Calculated properties

## cubic GaP (F-43m, no. 216), Be on Ga's site at the intrinsic stacking fault on (111), in the q = -1 charge state
r2SCAN (VASP) results
Bader charge of Be (on the site nearest the fault plane): 1.6 e
shortest Be-P distance (on the site nearest the fault plane): 2.218 Å
displacement of Be off its site (on the site nearest the fault plane): 0.00 Å
Bader charge of Be (far from the fault): 1.6 e
shortest Be-P distance (far from the fault): 2.215 Å
displacement of Be off its site (far from the fault): 0.00 Å

## cubic GaSb (F-43m, no. 216), Be on Ga's site at the intrinsic stacking fault on (111), in the q = -1 charge state
r²SCAN results
Bader charge of Be (on the site nearest the fault plane): 1.47 e
distance from Be to its nearest atom (on the site nearest the fault plane): 2.485 Å
Bader charge of Be (far from the fault): 1.47 e
distance from Be to its nearest atom (far from the fault): 2.483 Å

## hexagonal AlN (P6_3mc, no. 186), cleavage through a sheet of Be on Al sites in the (10-10) plane, WZ structure, 1 Be per 4 primitive 2D cells (1.62 per nm²), cell charge q = 0, layer spacing at the cut 1.79 Å, Al and N outermost on each face, Be in the still intact crystal
r²SCAN results
Bader charge of Be: 1.70 e
shortest Be-N distance: 1.722 Å
magnetic moment of Be: 0.00 μB
expansion normal to the sheet: -0.02 Å

## an extra Be atom in hydrogenated amorphous silicon carbonitride (SiCN:H) with 39% H, charge +2, mean over cells' lowest sites
r²SCAN results
remark: the glass is a bond-switching model
Bader charge of Be: 1.73 e
net spin moment: 0 μB

## cubic Rh (Fm-3m, no. 225), cleavage through a sheet of Be on Rh sites in the (111) plane, Γ_Be = 4.0 nm⁻² (1 per 4 primitive 2D cells), cell charge q = 0, cleavage between atomic planes spaced by 2.19 Å, pre-cleavage state with Be in the host
r²SCAN results
Bader charge of Be: 1.49 e
shortest Be-Rh distance: 2.638 Å
expansion normal to the sheet: -0.06 Å

## cubic InP (F-43m, no. 216), Be on In's site at the intrinsic stacking fault on (111), in the q = -1 charge state
r2SCAN (VASP) results
Bader charge of Be (on the site nearest the fault plane): 1.6 e
shortest Be-P distance (on the site nearest the fault plane): 2.266 Å
displacement of Be off its site (on the site nearest the fault plane): 0.00 Å
Bader charge of Be (far from the fault): 1.6 e
shortest Be-P distance (far from the fault): 2.265 Å
displacement of Be off its site (far from the fault): 0.00 Å

## GaN (P63mc), Be on Ga's site at the prismatic stacking fault on (11-20), with a shift of 1/2[1-101], charge -1
r²SCAN results
Bader charge of Be (on the site nearest the fault plane): 1.73 e
distance from Be to its nearest atom (on the site nearest the fault plane): 1.785 Å
Bader charge of Be (far from the fault): 1.74 e
distance from Be to its nearest atom (far from the fault): 1.827 Å

## wurtzite BeO, interstitial hydrogen atom, charge -1, atom: Be with 1 H at 1.43 Å and 4 O at 1.68 to 1.85 Å, 1.4 Å from the defect
r²SCAN results
Bader charge of Be (ground state): 1.72 e
change in the Bader charge of Be (from the perfect crystal): 0.00 e